r2SCAN+U gives NiMg₄O₅ (P3̄m1) a density ρ of 4.22 g/cm^3 and an E_hull (compound itself excluded from the hull) of 11 meV atom⁻¹.